Simulation summary

## BiZnMgSbN₄ in #7, -1% biaxial strain in the (001) plane
DSH results
calculated smallest direct gap: 2.311 eV
median energy of optical transitions: 5.623 eV